Calculated properties

1. dimerized Si(100)-(2×1) with one terminal Si-Cl bond per dimer atom, etch step Cl2(g) → Cl (held as an anion, near the surface but with no covalent bond to it) + Cl (on the site's neighbour Si and the site's own Si), with the surface's Si-Si (the named bond) parted (the first reaction of Cl2 near the Si-Si back bond of (*Ge)(*Si)SiCl2; once the site has reacted with 1 Cl2; Ge in place of one of the site's Si neighbours), 1.18 nm² cell: RPBE//r2SCAN+rVV10 (remark: r2SCAN+rVV10 missed its lab check on barriers; another bond may react more easily; includes the strain of a crowded layer) reaction barrier measured from the adsorbed initial state 1.37 eV, transition-state energy relative to the separated reactants 1.51 eV, Ea,rev 0.16 eV, overall activation energy (maximum energy increase from any state to any subsequent state) 1.51 eV
2. the gas-phase dissociative electron attachment e⁻ + As(SMe)3 → As(SMe)2 + SMe⁻: CCSD(T)//ωB97X-D3(BJ) (remark: not checked against measurements) Eth (thermochemical, 0 K) 0.66 eV
3. hafnium diboride (P6/mmm), Ca diffusing by the vacancy mechanism, on Hf's site, paired with a vacancy of Hf: r2SCAN (remark: this method missed its lab check; may not be converged with the cell's size) Ea for diffusion at constant cv 6.66 eV
4. diffusion of the pair of substitutional Ge and a vacancy on Ni sites along the Σ5 (310)[001] symmetric tilt grain boundary in CsCl-type NiAl: PBEsol (remark: not checked against measurements; a lower path may exist) energy barrier to migration along [001] 1.19 eV